When an ordered ZnS0.5Te0.5(11-20) slab (space group P3m1) (8.1 Å thick film) is calculated with HSE06@PBE, the VBM depth below vacuum is 5.98 eV.
We ran PBE0@PBE on a tetragonal hafnium dioxide(100) slab (8.9 Å thick film) and found that its VBM depth below vacuum is 6.63 eV.
We ran rev-vdW-DF2 on a 2D sheet of ordered Sn0.5Ge0.5Se (space group Pmc21) (3 monolayers) (remark: doubtful) and found that its VBM depth below vacuum is 4.93 eV.
When a sheet of Sc2SeTe2 is calculated with PBEsol (remark: doubtful), the VBM depth below vacuum is 5.33 eV.